| crystal | symmetry | system | functional | remark | surface energy γ [J/m2] |
|---|---|---|---|---|---|
| FrRhF6(11-20) surface | No. 148 | 12.0 Å film | PBEsol | - | 0.07 |
| In3P2As(100) surface | No. 31 | 4.2 Å film | r²SCAN | - | 0.54 |
| ScPd7Ga2(100) surface | No. 139 | 6.0 Å film | PBEsol | - | 1.73 |
| Sc6ZnAl5 | Cmmm | (010) surface, 7.1 Å film | LDA | doubtful: it includes the strain energy of another functional's geometry | 1.60 |
| CaMgSb2(100) surface | No. 59 | 8.7 Å film | PBEsol | - | 0.73 |
| CaY2Ag6(10-10) surface | No. 191 | 21.0 Å film | HSE06 | doubtful: it includes the strain energy of another functional's geometry | 0.97 |
| SrRhCoSi2(100) surface | No. 119 | 6.0 Å film | LDA | doubtful: it includes the strain energy of another functional's geometry | 1.72 |
| Nb4RhPt3(110) surface | No. 123 | 3.9 Å film | PET-OMAD-S (machine-learned potential) | - | 2.49 |
| Hg2SeTe(100) surface | No. 115 | 15.7 Å film | LDA | doubtful: it includes the strain energy of another functional's geometry | 0.27 |
| WPt2Cu(110) surface | No. 123 | 5.9 Å film | r²SCAN | - | 2.52 |
| InGaAl3Sb5(010) surface | No. 8 | 4.4 Å film | HSE06 | - | 0.46 |
| Ta8Nb3(110) surface | No. 12 | 13.3 Å film | HSE06 | doubtful: it includes the strain energy of another functional's geometry | 2.71 |
| Ti2Ni2Sn(100) surface | No. 136 | 10.1 Å film | HISS | doubtful: it includes the strain energy of another functional's geometry | 2.17 |
| RaCd2P2(11-20) surface | No. 164 | 11.0 Å film | HSE06 | - | 0.59 |
| CaAuBiSe3(010) surface | No. 11 | 4.0 Å film | PBEsol | - | 0.37 |
| TlCdBr3(001) surface | No. 62 | 15.2 Å film | HISS | doubtful: it includes the strain energy of another functional's geometry | 0.08 |
| ReB2-type WB2 | P63/mmc | (10-10) surface, 5.0 Å film | LDA | doubtful: it includes the strain energy of another functional's geometry | 3.12 |
| Zr3RuZn2(10-10) surface | No. 164 | 12.0 Å film | MACE-MPA-0 (machine-learned potential) | - | 1.64 |
| BaNiAuP(101) surface | No. 129 | 7.3 Å film | r2SCAN+SOC | doubtful: it includes the strain energy of another functional's geometry | 0.77 |
| NbRhNi | Amm2 | (100) surface, 9.6 Å film | r²SCAN | - | 2.49 |
| HfZrAg2(110) surface | No. 99 | 7.3 Å film | r2SCAN+SOC | doubtful: it includes the strain energy of another functional's geometry | 1.71 |
| Ti2InS(11-20) surface | No. 160 | 6.7 Å film | PET-OMAD-S (machine-learned potential) | - | 1.25 |
| AgCuAl3(11-20) surface | No. 164 | 8.4 Å film | HSE06 | doubtful: it includes the strain energy of another functional's geometry | 0.81 |
| MoCoGe4 | Pmc21 | (110) surface, 9.5 Å film | r²SCAN | - | 1.19 |